Calculated properties

* CaMg8Pd4 (space group I4/mmm): r²SCAN plasma frequency 5.41 eV, root-mean-square Fermi velocity 7.37 ×10⁵ m/s, product of electrical resistivity ρ and carrier mean free path λ 13.1 ×10⁻¹⁶ Ω m², lowest free-carrier plasma energy 4.24 eV, maximum plasma frequency 5.91 eV, ρλ product along the best axis 11.2 ×10⁻¹⁶ Ω m²
* Cu2TiF8 (space group C2/m): r2SCAN+rVV10 crystal density 4.17 g/cm^3
* Li4SnVO6 (space group C2): r2SCAN+U magnetic moment at the V site 0.80 Bohr magnetons
* CCTO (CaCu₃Ti₄O₁₂): r²SCAN average electron effective mass 2.00 m_e
* Ca₂Pt₄ZnSn₃ (space group P4̄m2, #115): r²SCAN density of states at the Fermi level 0.54 per eV per atom
* Y₂RuCu (space group P4/mmm, #123): r²SCAN elastic tensor component C11 169 GPa, elastic tensor component C12 52.6 GPa, elastic tensor component C13 59.8 GPa, elastic tensor component C33 132 GPa, elastic tensor component C44 38.1 GPa, elastic tensor component C66 25.7 GPa
* CsAg₂BiS₃ (space group P2₁/c, #14): r2SCAN+SOC spin splitting ΔE_VB 0.00 meV, linear spin-splitting coefficient for holes 0.00 eV Å, energy separation of the spin-split conduction bands 0.00 meV, spin-splitting strength α in the conduction band 0.00 eV Å
* BeTe (space group P4₂/mnm, #136): r²SCAN Te 5s electron count per atom (filled states) 1.5, centroid of the occupied Te 5s PDOS (E_VBM = 0) -11.18 eV, Te 5p electron count per atom (filled states) 4.1, centroid of the occupied Te 5p PDOS (E_VBM = 0) -2.74 eV
* C₂₄H₃₆N₂O₆S₂ (space group P1̄, #2): HSE06 theoretical minimum direct energy gap 2.95 eV, theoretical band gap in the presence of spin-orbit coupling 2.94 eV
* Ca₈Sb₅Te (space group I4̄, #82): r2SCAN+rVV10 Te 5p electron count per atom (filled states) 5.3, occupied Te 5p band centre relative to E_F -2.67 eV
* Co₂PdTa₄S₁₂ (space group C2/m, #12): r2SCAN+rVV10 average atomic basin volume of cobalt from Bader analysis 10.2 Å3, average atomic basin volume of palladium from Bader analysis 17.2 Å3, average atomic basin volume of tantalum from Bader analysis 11.7 Å3, average atomic basin volume of sulfur from Bader analysis 22.9 Å3
* LaPt₂Al₉ (space group I4₁/amd, #141): r²SCAN real part of the dielectric function at 633 nm -6.8, imaginary permittivity ε″ at 633 nm 27
* Ba₃CaNp₂O₉ (space group C2/m, #12): r²SCAN d_NN(Np–O) 2.08 Å, d_NN(Ca–O) 2.28 Å, d_NN(Ba–O) 2.89 Å
* AgHf4Te8 (space group F-43m): r2SCAN+rVV10 imaginary part of the interband dielectric function at 0.5 eV 1.8, imaginary part of the interband dielectric function at 0.75 eV 2.2, imaginary part of the interband dielectric function at 1 eV 4.4, imaginary part of the interband dielectric function at 1.25 eV 6.3, imaginary part of the interband dielectric function at 1.5 eV 11, imaginary part of the interband dielectric function at 2 eV 14
* Cs₂PuI₄Cl₂ (space group C2/m, #12): r2SCAN+U ΔH_f -1.72 eV/atom
* Ba₂AsS₃Br (space group Pnma, #62): r2SCAN+rVV10 average net Bader charge per Ba atom 1.51 e, average net Bader charge per As atom 0.73 e, average net Bader charge per S atom -0.99 e, average net Bader charge per Br atom -0.79 e